First-principles data

alpha-Al₂O₃, gallium at the aluminum position, charge -1, spin 1/2, about C3 symmetry, nucleus: Ga with 6 O at 2.00 to 2.26 Å, part of the defect and with the most spin | DD-PBE0 on HSE06 geometries (remark: this charge is never the stable one) | ⁶⁹Ga nuclear quadrupole coupling eQV_zz/h: 20.0 MHz | ∫(ρ↑ − ρ↓) dV over the atom's Voronoi cell: 0.450 electrons
low-density a-InGaZnO₄ model with ρ = 5.53 g·cm⁻³, O atom (neighbours Ga at 1.85 Å (which has 4 O), Zn at 2.06 Å (5 O), In at 2.18 Å (5 O); 1.74 Å from the defect) at an O vacancy (charge +2; the missing O was bonded to 2 In and 2 Zn; nearest metals In at 2.0 Å, Zn at 2.5 Å, In at 2.6 Å, Zn at 3.1 Å and Zn at 3.3 Å) | HSE06 ΔSCF on r2SCAN geometries (remark: not checked against measurements; a learned potential made the glass; includes a lasting rearrangement of the glass; without the cell's charged background, about 0.2 eV higher per unit of positive charge) | O 1s core-level shift (CLS) from the mean O binding energy in the pristine film: 0.06 eV